DFT results

When ordered Mg0.8Zn0.2O in I4/mmm (at 12 gigapascals) is calculated with PET-OMat-S (machine-learned potential), the volume is 9.1 Å³ per atom. We ran r2SCAN+rVV10 on AlPb in P4/mmm and found that its volume is 24.4 Å³ per atom. When BSi2P in I-42d is calculated with vdW-DF3-opt1, the volume is 15.2 Å³ per atom. We ran HSE06 on Y3Ni2Ag in P4/mmm and found that its volume is 20.8 Å³ per atom. We ran MACE-MPA-0+D3(BJ) (machine-learned potential) on GeCu2O4 in C2/c ([100] axis strained uniaxially by -1.2%) and found that its volume is 11.1 Å³ per atom. When Ba2CoAl in R3m is calculated with BEEF-vdW, the volume is 36.0 Å³ per atom. We ran HSE12s on Pd3CuIn2 in P4/mmm and found that its volume is 16.1 Å³ per atom. When BaMg2S3 in Immm is calculated with HSE06, the volume is 23.0 Å³ per atom.